According to r2SCAN meta-GGA, CuMg2IrO6 [P1] (remark: the magnetic order is undecided) has a highest magnetic moment on any atom of 0.91 Bohr magnetons and a magnetization of 0.00 T. At the r2SCAN+rVV10 level, KAlO₂ (potassium aluminate) [I-42d] shows a bulk modulus B of 78 GPa. At the r2SCAN+rVV10 level, Si₂H₂S₃ [P-42₁c] shows a mass density of 2.00 g/cm^3, an energy above the convex hull of competing phases of -20 meV per atom and an E_coh of 3.87 eV atom⁻¹. At the r2SCAN+rVV10 level, Sc3Te2S2 [R-3m] shows a formation energy per atom of -1.7 eV atom⁻¹. According to r2SCAN meta-GGA, the (30-2) surface of Ho2Nb3Si4 [P21/c] has a surface formation energy of 2.1 J m⁻². According to r2SCAN meta-GGA, NbPdSi [Pnma] has a mean atomic volume of 15 Å³/atom. At the r2SCAN meta-GGA level, La₂Y₃Ru₂ [C2/m] shows a G of 23 GPa and a modulus of elasticity in tension of 60 GPa. According to r2SCAN meta-GGA, 10H-silicon carbide [P3m1] has a mass density of 3.22 g/cm^3, an energy above the convex hull of competing phases of -299 meV per atom and an E_coh of 6.44 eV atom⁻¹. In experiments on SiC (phase not stated), the density is 3.17 g/cm³ (293 K) and the cohesive energy is 295 kcal/mol, or 6.4 eV per atom (four-coordinate structure).